formula; symmetry; case; theory; remark; result
Ag2CoGe2O6; Fdd2; -; PBE+U; -; maximum spin magnetic moment on a single atom 2.680 μB
NiCoFe2; P2/m; under uniaxial strain of -2% in the [010] direction; GGA-PBEsol; -; magnetization M 1.86 μB per atom
ReCoCa2O6; I4/m; -; GGA-PBE; -; cell volume per atom 11.7 Å^3/atom
BiTaSc2N4; P-6m2; under uniaxial strain of +3% in the [1-100] direction; GGA-PBE; -; cell volume per atom 12.6 Å^3/atom
Ge3SO6; Cmcm; at 2 GPa; rev-vdW-DF2; -; "first-shell Ge bond distance (max.) 2.241 angstrom; volumetric strain -4.575 %"
GaInAsSb; Pmm2; -; GGA-PBE; -; E_form -0.18 eV per atom
GaAlN2; P3m1; -; PET-OMat-S+D3(BJ) (machine-learned potential); without LO-TO splitting; maximum zone-center phonon frequency (no LO-TO splitting) 706 cm^-1
RuNi2Cd; Fm-3m; -; RPBE; -; magnetization M 0.67 μB per atom
CrPCl; -; atomically thin sheet, uniaxial strain ε_yy = +1%, y in-plane and ⊥ shortest lattice vector; GGA-PBEsol; -; "maximum spin magnetic moment on a single atom 2.143 μB; strain-induced change in total energy 0.566 meV per atom; uniaxial stress as force per unit width (positive for tension) 0.511 N/m"
BiSeS; C2/m; -; PET-OMat-S+D3(BJ) (machine-learned potential); without LO-TO splitting; maximum zone-center phonon frequency (no LO-TO splitting) 465 cm^-1
ordered Ge0.75Si0.25; C2/m; under uniaxial strain of +3% in the [001] direction; GFN1-xTB (tight binding); -; calculated band gap E_g 0.00 eV
GaInPtLi; F-43m; -; GGA-PBE; -; cell volume per atom 16.7 Å^3/atom